Calculated properties

| Formula | Case | Method | Remark | Stable charge state throughout the Ge band gap [e] |
|---|---|---|---|---|
| near-interfacial V_O (N added) in GeO2/Ge(001) | depth in a-GeO2 = 0.4 Å, relative to interface 1 | TASK | one site in one model; shallow levels aren't counted | -1 |